[optB88-vdW] copper diselenide(100) (Pnnm), film thickness 7.4 Å: mean density of states in a window of roughly ±0.2 eV centred on EF = 0.600 states/eV per atom